Computed values

Ru2 Si3 Y3 (space group Cmcm) was studied in DFT (r2SCAN), where its average Bader volume of Y equals 15.7 Å3, its average Bader volume of Ru equals 22.5 Å3 and its average Bader volume of Si equals 20.7 Å3. Within r2SCAN+rVV10 shifted to the HSE06 gap, FrNaS (space group P4/nmm) is found to have an optical absorption edge at 1 μm⁻¹ (direct transitions only) of 3.17 eV, a calculated energy difference ΔE (absorption onset minus band gap) of 0.14 eV, an optical absorption edge at 10 μm⁻¹ (direct transitions only) of 4.12 eV, a 589 nm absorption coefficient due to k-conserving transitions of 0.00 per μm and a limiting efficiency of a 0.5-micrometre-thick solar cell based on the direct absorption spectrum of 2.8 %. Cs3 F9 Sr1 V2 (space group P-3m1) was studied in r2SCAN+U, where its nearest-neighbour bond length d(V–F) equals 2.09 Å, its nearest-neighbour bond length d(Sr–F) equals 2.39 Å and its nearest-neighbour bond length d(Cs–F) equals 3.09 Å. Within DFT (r2SCAN), C3 P3 Ta2 Ti4 (space group C2/c) is found to have a nearest-neighbour bond length d(Ti–C) of 2.17 Å, a nearest-neighbour bond length d(Ta–C) of 2.18 Å and a nearest-neighbour bond length d(Ti–P) of 2.49 Å. Within r2SCAN+rVV10, ordered In0.25Ga0.75Se (space group P63mc) is found to have a m* of holes parallel to the (001) plane of 1.8 m0 and an effective mass of holes in the c direction of 0.15 m0. Within r2SCAN+rVV10, C14H12F2MgO6 (space group P21/c) is found to have a calculated band gap E_g of 4.04 eV. Within DFT (r2SCAN), AcZrAsO2 (space group Cmcm) is found to have a volume-normalized absorption cross section of a small nanosphere in water (400–700 nm) of 6.7 μm²/μm³ and a volume-normalized absorption cross section of a small nanosphere in water (700–1350 nm) of 4.3 μm²/μm³. Within r2SCAN+U, CrAm2O4 (space group I4/mmm) is found to have a Cr spin moment magnitude (with SOC) of 2.29 μ_B and an Am spin moment magnitude (with SOC) of 5.51 μ_B. Ir2 Mo1 V1 (space group P4/mmm) was studied in DFT (r2SCAN), where its average net Bader charge per V atom equals 1.19 e, its average net Bader charge per Mo atom equals 0.78 e and its average net Bader charge per Ir atom equals -0.99 e. H3 Ni1 O7 S1 Tb1 (space group Pnma) was studied in r2SCAN+U, where its C44 equals 37.0 GPa, its C55 equals 46.6 GPa and its C66 equals 48.6 GPa. Rb2CaZn2O4 (space group C2/m) was studied in DFT (r2SCAN), where its m*_h,b equals 1.7 m0, its hole effective mass at 2 degrees from the crystallographic c direction equals 3.7 m0 and its hole effective mass at 2° from the a* axis equals 19 m0. Within DFT (r2SCAN), Cr1 Nb6 Rh1 (space group I4/mmm) is found to have a real dielectric function ε_1(633 nm) of -12 and an imaginary permittivity ε″ at 633 nm of 27. Within DFT (r2SCAN), Ti5MnIr6 (space group Immm) is found to have a C44 of 107 GPa, a C55 of 142 GPa and a C66 of 88.1 GPa. Within DFT (r2SCAN), EuI2·2H2O (space group C2/c) is found to have a mean atomic volume of 17.8 A^3/atom. Experiment gives Pt(NH3)2Cl2 (P-1) a formation enthalpy of -467.4 kJ/mol (298 K, cis isomer). Experiment gives Pt(NH3)2Cl2 (cis, P-1) a density of 3.738 g/cm³. Within r2SCAN+rVV10, Magnus's green salt (Pt(NH3)2Cl2) is found to have a formation energy relative to the convex hull of 62 meV per atom, a cohesive energy (E_coh) of 3.51 eV per atom, a ρ of 3.93 g cm⁻³ and an energy of formation including the spin-orbit interaction of -0.563 eV per atom. Within r2SCAN+rVV10, In1 Sb9 Sr11 (space group Iba2) is found to have a C44 of 25.4 GPa, a C55 of 23.9 GPa and a C66 of 24.9 GPa. Within hybrid DFT (HSE06), Mn1 Na2 Te2 (space group Ibam) is found to have a calculated minimum vertical gap between the valence and conduction bands of 3.02 eV and a calculated band gap including spin-orbit coupling of 2.77 eV. Within r2SCAN+U, Nb2 O7 U1 (space group Cmcm) is found to have a nearest-neighbour bond length d(Nb–O) of 1.80 Å and a nearest-neighbour bond length d(U–O) of 2.29 Å. As3 Pd1 (space group Im-3) was studied in DFT (r2SCAN), where its average net Bader charge per Pd atom equals -0.10 e and its average net Bader charge per As atom equals 0.03 e. Within r2SCAN + spin-orbit coupling, BaSr2UO6 (space group Pc) is found to have a valence-band spin splitting of 0.00 meV, a linear-in-k valence-band spin-splitting parameter of 0.07 eV Å and a conduction band spin-splitting energy of 0.00 meV. Fr2NaPuI6 (space group Fm-3m) was studied in r2SCAN+U, where its V_zz at the Fr nucleus equals -0.07 ×10²¹ V/m², its asymmetry parameter η of the Fr EFG tensor equals 0.00, its V_zz at the Na nucleus equals -0.065 ×10²¹ V/m², its asymmetry parameter η of the Na EFG tensor equals 0.00, its Na NQCC (absolute value) equals 0.164 MHz and its position of the highest-frequency peak in the sodium NQR spectrum equals 0.082 MHz. Within DFT (r2SCAN), ordered Zr0.5Ti0.5O2 (space group P1) is found to have a DOS effective mass m_d* of the conduction band of 9.7 m0, a conduction-band effective DOS at 300 K of 7.5e+20 cm^-3, an energy difference between the first and second conduction bands of 0.04 eV, a hole effective mass of 3.6 m0, a density of states effective mass of holes of 3.7 m0 and an effective valence band density of states (300 K) of 1.8e+20 cm^-3. C15H13Br3N2O3 (space group P-1) was studied in r2SCAN+rVV10, where its nearest-neighbour bond length d(H–O) equals 0.98 Å, its nearest-neighbour bond length d(H–N) equals 1.03 Å, its nearest-neighbour bond length d(C–H) equals 1.08 Å, its nearest-neighbour bond length d(C–O) equals 1.23 Å, its nearest-neighbour bond length d(C–N) equals 1.29 Å and its NN C–C separation equals 1.38 Å. Co6 Y12 Zn1 (space group Im-3) was studied in DFT (r2SCAN), where its V_zz at the Y nucleus equals -4.06 ×10²¹ V/m², its asymmetry parameter η of the Y EFG tensor equals 0.73, its V_zz at the Co nucleus equals 4.47 ×10²¹ V/m², its asymmetry parameter η of the Co EFG tensor equals 0.98, its Co NQCC (absolute value) equals 45.4 MHz and its position of the highest-frequency peak in the cobalt NQR spectrum equals 8.72 MHz. Ag2 Br1 F2 (space group Immm) was studied in DFT (r2SCAN), where its reflection dip wavelength λ_dip equals 390 nm and its reflectivity at the bottom of the spectral dip equals 3 %. Bi2 I1 S4 Sb1 (space group C2/m) was studied in r2SCAN+rVV10, where its heat of formation equals -0.38 eV per atom. Ba1 La2 Te3 (space group P-3m1) was studied in r2SCAN+rVV10, where its plasma frequency equals 2.75 eV, its rms electron group velocity at E_F equals 4.66 ×10⁵ m/s, its figure of merit ρ_0λ equals 32.3 ×10⁻¹⁶ Ω m², its lowest Drude plasma frequency equals 2.02 eV, its max. plasma freq. equals 3.05 eV and its resistivity–mean free path product along the best axis equals 26.3 ×10⁻¹⁶ Ω m². Within r2SCAN+rVV10, Fr1 K1 S1 (space group P4/nmm) is found to have an energy separation ΔE to the next valence band of 0.00 eV. Ag1 H1 Se1 (space group Aem2) was studied in r2SCAN+rVV10, where its electron band mass equals 0.37 m0. Within DFT (r2SCAN), F6 Ge1 K1 Na1 (space group Pnma) is found to have a DOS effective mass m_d* of the conduction band of 0.65 m0, a conduction-band effective DOS at 300 K of 1.3e+19 cm^-3, an energy difference between the first and second conduction bands of 1.00 eV, a hole effective mass of 14 m0, a density of states effective mass of holes of 14 m0 and an effective valence band density of states (300 K) of 1.3e+21 cm^-3. Within hybrid DFT (HSE06), Cl6 Cs1 Li1 Ru1 (space group P312) is found to have a calculated minimum vertical gap between the valence and conduction bands of 1.82 eV. CaFeTaO5 (space group C2/c) was studied in r2SCAN+U (remark: elastically unstable), where its ρ equals 5.60 g cm⁻³.